* As2S3 [C2/m]: PET-MAD-S 1.6+D3(BJ) (machine-learned potential) (remark: doubtful: it relaxed to a cell whose proportions differ from the given one's by over 8%) lowest optical phonon frequency at Γ (imaginary shown as negative) 52.99 cm⁻¹